MoSeS, sheet by PW91 (remark: doubtful: it includes the strain energy of another functional's geometry) → mixing enthalpy ΔH_mix with respect to MoS2 and MoSe2 in the same 2D structure -3.776 meV per atom
Mo3S5Se, two-dimensional structure by Stillinger-Weber (force field) (remark: doubtful: the cell and its end members may not have kept one structure) → mixing enthalpy ΔH_mix with respect to MoS2 and MoSe2 in the same 2D structure 5.736 meV per atom
Mo2S3Se, two-dimensional structure by SevenNet-l3i5 (machine-learned potential) (remark: doubtful: the cell and its end members may not have kept one structure) → mixing enthalpy ΔH_mix with respect to MoS2 and MoSe2 in the same 2D structure 8.992 meV per atom